Li5Ni3Si4 (P-3m1); DFT-r2SCAN; net magnetization: 0.00 Bohr magnetons per atom
EuAg2Si2 (I4/mmm, #139); DFT-r2SCAN; net magnetization: 0.00 Bohr magnetons per atom
Y2Ru3Al (P63/mmc); DFT-PBEsol (remark: the magnetic order is undecided); net magnetization: 0.19 Bohr magnetons per atom
BaSb2N4 (P21); r2SCAN+rVV10; net magnetization: 0.00 Bohr magnetons per atom
TiWC2 (R-3m, #166); DFT-PBE; net magnetization: 0.00 Bohr magnetons per atom
Cs2TeF6 (P-3m1); DFT-r2SCAN; net magnetization: 0.00 Bohr magnetons per atom
OsBr4 (Cmmm, #65); DFT-r2SCAN; net magnetization: 0.00 Bohr magnetons per atom
Zr3Os3Si2B (P-62m, #189); DFT-r2SCAN; net magnetization: 0.00 Bohr magnetons per atom
La2ScAl3 (P6_3/mmc, #194); DFT-r2SCAN; net magnetization: 0.00 Bohr magnetons per atom
Pb2(BO3)Br (P321, #150); r2SCAN+rVV10; net magnetization: 0.00 Bohr magnetons per atom
BiGaF6 (R-3, #148); DFT-r2SCAN; net magnetization: 0.00 Bohr magnetons per atom
LiScZrO4 (Pmc2_1, #26); DFT-r2SCAN; net magnetization: 0.00 Bohr magnetons per atom
ZnAlAsTe (Cm, #8); r2SCANh; net magnetization: 0.00 Bohr magnetons per atom
Sc7Mg3Zr2Si8 (P2/m, #10); DFT-r2SCAN; net magnetization: 0.03 Bohr magnetons per atom
NaBaAs (P63mc); r2SCAN+rVV10; net magnetization: 0.00 Bohr magnetons per atom
VReNi3Si (R3m, #160); DFT-r2SCAN; net magnetization: 0.20 Bohr magnetons per atom